{"formula": "ordered ZrS1.5Se0.5", "sg": "No. 31", "case": "two-dimensional crystal, 4 ML", "xc": "r2SCAN+D3(BJ)", "cleavage energy [J/m2]": 0.34}
{"formula": "Ni3GaTe2 (nickel gallium telluride)", "sg": "No. 194", "case": "two-dimensional crystal, 2 ML", "xc": "r2SCAN+rVV10", "cleavage energy [J/m2]": 0.47}
{"formula": "CaThBr6 (calcium thorium bromide)", "sg": "No. 51", "case": "two-dimensional crystal, 1-layer-thick film", "xc": "r2SCAN+rVV10", "remark": "doubtful: a label or description may not fit the structure that was computed", "cleavage energy [J/m2]": 0.24}
{"formula": "HfTi2Se6", "sg": "P-31m", "case": "sheet, 1 layer", "xc": "rVV10", "cleavage energy [J/m2]": 0.42}
{"formula": "TiSnPt2Se8 (titanium tin platinum selenide)", "sg": "No. 8", "case": "two-dimensional crystal, 3 ML", "xc": "r2SCAN+D3(BJ)", "cleavage energy [J/m2]": 0.37}
{"formula": "Sc2Se3 (scandium selenide)", "sg": "No. 164", "case": "two-dimensional crystal, 1-layer-thick film", "xc": "HSE06+D3", "cleavage energy [J/m2]": 0.21}
{"formula": "TaW4S8Se2", "sg": "Cm", "case": "sheet, 1 layer", "xc": "r2SCAN+D3(BJ)", "cleavage energy [J/m2]": 0.47}
{"formula": "ordered GaSe0.5S0.5", "sg": "No. 160", "case": "two-dimensional crystal, 3 ML", "xc": "r2SCAN+D3(BJ)", "cleavage energy [J/m2]": 0.28}
{"formula": "C3NH5Br", "sg": "P-1", "case": "sheet, 1 layer", "xc": "rVV10", "cleavage energy [J/m2]": 0.33}
{"formula": "HfSTe", "sg": "No. 10", "case": "two-dimensional crystal, 1-layer-thick film", "xc": "rVV10", "cleavage energy [J/m2]": 0.40}
{"formula": "AlB3N2P2", "sg": "Cm", "case": "sheet, 1 layer", "xc": "rev-vdW-DF2", "cleavage energy [J/m2]": 0.37}
{"formula": "AlSCl", "sg": "No. 156", "case": "two-dimensional crystal, 3 ML", "xc": "rev-vdW-DF2", "cleavage energy [J/m2]": 0.37}
{"formula": "TaSeTe", "sg": "P3m1", "case": "sheet, 2 layers", "xc": "rVV10", "cleavage energy [J/m2]": 0.50}
{"formula": "SnSe5 (tin selenide)", "sg": "No. 12", "case": "two-dimensional crystal, 4 ML", "xc": "rVV10", "cleavage energy [J/m2]": 0.45}
{"formula": "WSSe", "sg": "No. 62", "case": "two-dimensional crystal, 3 ML", "xc": "rVV10", "cleavage energy [J/m2]": 0.47}
{"formula": "4H-GaSe", "case": "two-dimensional crystal, 2 ML", "xc": "r2SCAN+D3(BJ)", "cleavage energy [J/m2]": 0.26}